bare Cu(111), Cl atom (bonded to Si; one of 2 alike) of intact adsorbed SiCl2, coverage 1.14 per nm²
functional: r2SCAN ΔSCF on r2SCAN+rVV10 geometries
remark: not checked against measurements; at best metastable, as a reacted form is lower
Cl 2p3/2 binding energy shift relative to Cl bonded to Si in gas-phase SiCl₂ (work function of the adsorbate-free surface added): -2.44 eV
initial-state part of BE(Cl 2p3/2) + Φ(adsorbate-free surface) − BE(2p3/2 of Si-bonded Cl in SiCl₂ gas): 0.04 eV
Cl 2p3/2 final-state shift (screening part only) vs. Si-bonded Cl in SiCl₂(g), after adding the adsorbate-free surface work function: -2.48 eV

pristine rhodium (111) substrate, Cl atom (bonded to Zr, and to Rh of the surface; one of 4 alike) of intact adsorbed ZrCl4, adsorbate coverage of 1.01 per nm²
functional: PBEsol ΔSCF on r2SCAN+rVV10 geometries
remark: not checked against measurements
Cl 2p3/2 binding energy shift relative to Cl bonded to Zr in gas-phase ZrCl₄ (work function of the adsorbate-free surface added): -2.35 eV

pristine (1̄11) facet of m-HfO₂, Cl atom (bonded to O of the surface) of reacted Cl2 (split into Cl (on O) and Cl (on Hf)), adsorbate coverage of 0.76 per nm²
functional: r2SCAN ΔSCF on r2SCAN+rVV10 geometries
remark: not checked against measurements; other products may be lower; less sure, as electrons probably drifted into a level that the hole pulls down
BE(Cl 2p3/2) − BE(Cl 2p3/2, Cl bonded to Cl in Cl₂ gas): -2.02 eV
core-hole relaxation part of ΔE_B(Cl 2p3/2) w.r.t. Cl bound to a neighbouring Cl in gas-phase Cl₂: -2.08 eV

hydroxylated α-cristobalite SiO₂(101) (single silanols, 4.9 OH/nm²), Cl atom (in Cl3HHfInO2; bonded to Hf; accepting 2 H bonds from O) of the adsorbed product of the step In-O-H* + HfCl4 → In-O-HfCl3* + HCl (earlier: InMe3 binds at O-H and loses Me as CH4, then H2O replaces the grafted group's Me with OH, releasing CH4 (twice)), adsorbate coverage of 0.61 per nm²
functional: r2SCAN ΔSCF on r2SCAN+rVV10 geometries
remark: not checked against measurements; the product may have lower forms
ΔBE(Cl 2p3/2) vs. Cl bonded to Hf in HfCl₄(g): -1.19 eV
initial-state contribution to the Cl 2p3/2 core-level shift relative to Cl bonded to Hf in gas-phase HfCl₄: -0.50 eV
screening contribution to the Cl 2p3/2 binding energy shift with respect to Cl bound to Hf in gaseous HfCl₄: -0.69 eV

bare a-InGaZnO₄ surface, Cl atom (in Cl3Si; bonded to Si; one of 2 alike) of reacted SiCl4 (split into Cl3Si (on O and Zn) and Cl (on Ga)), adsorbate coverage of 0.86 per nm²
functional: r2SCAN ΔSCF on r2SCAN+rVV10 geometries
remark: not checked against measurements; one small patch, and a learned potential made the glass; other products may be lower
ΔBE(Cl 2p3/2) vs. Cl bonded to Si in SiCl₄(g): -0.83 eV
initial-state contribution to the Cl 2p3/2 core-level shift relative to Cl bonded to Si in gas-phase SiCl₄: 0.19 eV
screening contribution to the Cl 2p3/2 binding energy shift with respect to Cl bound to Si in gaseous SiCl₄: -1.02 eV

Mo(110)-(2×1) with 0.5 ML of O in threefold hollow sites, Cl atom (in Cl3Ti; bonded to Ti, and to Mo of the surface) of the adsorbed product of the step TiCl4 → TiCl3* + Cl*, adsorbate coverage of 0.89 per nm²
functional: PBEsol ΔSCF on r2SCAN+rVV10 geometries
remark: not checked against measurements; the product may have lower forms
Cl 2p3/2 binding energy shift relative to Cl bonded to Ti in gas-phase TiCl₄ (work function of the adsorbate-free surface added): -2.05 eV

hydroxylated wurtzite ZnO(0001) surface with 5.6 OH per nm² in bridge sites, Cl atom (bonded to Zn of the surface; accepting an H bond from O) of reacted SiCl4 (split into Cl3Si (on O) and Cl (on Zn)), adsorbate coverage of 0.92 per nm²
functional: r2SCAN ΔSCF on r2SCAN+rVV10 geometries
remark: not checked against measurements; the slab has an unscreened polarization field; other products may be lower
ΔBE(Cl 2p3/2) vs. Cl bonded to Si in SiCl₄(g): -5.44 eV
initial-state contribution to the Cl 2p3/2 core-level shift relative to Cl bonded to Si in gas-phase SiCl₄: -3.76 eV
screening contribution to the Cl 2p3/2 binding energy shift with respect to Cl bound to Si in gaseous SiCl₄: -1.68 eV

amorphous Al2O3 with 7.2 F per nm², Cl atom (in Cl3Hf; bonded to Hf; Cl-Hf 2.33 Å) of reacted HfCl4 (split into Cl3Hf (on F and O) and Cl (on Al)), coverage 0.90 per nm²
functional: PBEsol ΔSCF on r2SCAN+rVV10 geometries
remark: not checked against measurements; one small patch, and a learned potential made the glass; the surface is metastable, as it has a lower form; other products may be lower
ΔBE(Cl 2p3/2) vs. Cl bonded to Hf in HfCl₄(g): -0.83 eV

pristine ruthenium (0001) substrate, Cl atom (bonded to 3 Ru of the surface) of reacted BCl3 (split into BCl2 (on Ru) and Cl (on Ru)), adsorbate coverage of 0.99 per nm²
functional: PBEsol ΔSCF on r2SCAN+rVV10 geometries
remark: not checked against measurements; other products may be lower
Cl 2p3/2 binding energy shift relative to Cl bonded to B in gas-phase BCl₃ (work function of the adsorbate-free surface added): -2.76 eV

Ge(100)-(2×1), with one H on each dimer atom, Cl atom (in ClMoO2; bonded to Mo) of the adsorbed product of the step Ge-H* + MoO2Cl2 → Ge-MoO2Cl* + HCl, coverage 0.78 per nm²
functional: r2SCAN ΔSCF on r2SCAN+rVV10 geometries
remark: not checked against measurements; the product may have lower forms; less sure, as electrons probably drifted into a level that the hole pulls down
ΔBE(Cl 2p3/2) vs. Cl bonded to Mo in MoO₂Cl₂(g): -2.75 eV
screening contribution to the Cl 2p3/2 binding energy shift with respect to Cl bound to Mo in gaseous MoO₂Cl₂: -2.04 eV

hydroxylated monoclinic ZrO₂(1̄11) surface (4.5 bridging OH/nm²), Cl atom (in C3H7Cl2Si; bonded to Si, and to Zr of the surface; Cl-Si 2.20 Å, Cl-surface Zr 2.74 Å) of reacted Si(nPr)Cl3 (split into C3H7Cl2Si (on O and Zr) and Cl (on Zr)), adsorbate coverage of 0.75 per nm²
functional: r2SCAN ΔSCF on r2SCAN+rVV10 geometries
remark: not checked against measurements; other products may be lower
core-level Cl 2p3/2 binding-energy shift (relative to Cl bonded to Si in gaseous Si(nPr)Cl3): -1.79 eV
initial-state part of the Cl 2p3/2 shift (relative to Cl bonded to Si in gaseous Si(nPr)Cl3): -0.33 eV
final-state (screening) part of the Cl 2p3/2 shift (relative to Cl bonded to Si in gaseous Si(nPr)Cl3): -1.46 eV

pristine iridium (111) substrate, Cl atom (bonded to 3 Ir of the surface; one of 2 alike) of reacted SOCl2 (split into OS (on Ir) and 2 × Cl (on Ir)), adsorbate coverage of 0.98 per nm²
functional: r2SCAN ΔSCF on r2SCAN+rVV10 geometries
remark: not checked against measurements; other products may be lower
Cl 2p3/2 binding energy shift relative to Cl bonded to S in gas-phase SOCl₂ (work function of the adsorbate-free surface added): -2.18 eV
initial-state part of BE(Cl 2p3/2) + Φ(adsorbate-free surface) − BE(2p3/2 of S-bonded Cl in SOCl₂ gas): 1.06 eV
Cl 2p3/2 final-state shift (screening part only) vs. S-bonded Cl in SOCl₂(g), after adding the adsorbate-free surface work function: -3.24 eV